Simulation summary

| Crystal | Symmetry | Case | Functional | Remark | Bulk modulus [GPa] |
|---|---|---|---|---|---|
| LaLuP₂ | R3̄m | - | MACE-MPA-0 (machine-learned potential) | - | 84 |
| FeCo2Zn | Fm-3m | - | PBEsol | - | 206 |
| CoNi₂In₃ | P4/mmm | - | r²SCAN | - | 126 |
| ZrAl₆ | Fm3̄m | - | PET-MAD-S 1.6 (machine-learned potential) | - | 80 |
| TaFe₄Hg | F4̄3m | - | PBEsol | - | 210 |
| AlGeS₃ | P3̄1m | constrained to the InGeS₃ lattice | rev-vdW-DF2 | doubtful: a control may not isolate what it is meant to, or may not be quite as described | 19 |
| Ta4W5 | I4/mmm | - | EAM (force field) | - | 251 |
| Fr₃HBr₂ | P3̄m1 | - | HSEsol | - | 11 |
| LiVPtHg | F4̄3m | - | HSE06 | - | 147 |
| Sr₂LaTaO₆ | R3̄ | - | PBEsol | - | 128 |
| MnV | Pm-3m | - | r²SCAN | - | 261 |
| LiZn₂AlSe₄ | I4̄ | constrained to the LiCd₂AlSe₄ lattice | PET-MAD-S 1.6 (machine-learned potential) | - | 30 |
| BaLaTi2O5 | P4/mmm | - | SevenNet-l3i5 (machine-learned potential) | - | 131 |
| Pd₂AsTe | P6̄m2 | - | r²SCAN | - | 117 |
| Cd4S2SeTe | P-4m2 | - | PBEsol | - | 54 |
| MnAu₂Al | Pmmm | - | MACE-MPA-0 (machine-learned potential) | doubtful: it relaxed to a cell whose proportions differ from the given one's by over 8% | 125 |
| BaSrZnP₂ | Cmc2₁ | - | SevenNet-l3i5 (machine-learned potential) | - | 45 |
| Cd8Ge | I4/mmm | - | PET-MAD-S 1.6 (machine-learned potential) | - | 57 |
| CaCoNiSi2 | I-4m2 | - | r²SCAN | - | 116 |
| Be₃Zn₃S₄Te₂ | P3m1 | - | PET-OMat-S (machine-learned potential) | - | 65 |
| AlGaTa₂O₈ | Cm | - | MACE-MPA-0 (machine-learned potential) | - | 168 |
| Sr₂Pd₄ZnGe₃ | P4̄m2 | constrained to the Sr₂Pd₄ZnSi₃ lattice | SevenNet-0 (machine-learned potential) | - | 108 |
| Ti2FeCu | P4/mmm | - | HSE06 | - | 172 |
| NbRuCo | P6₃/mmc | - | r²SCAN | - | 264 |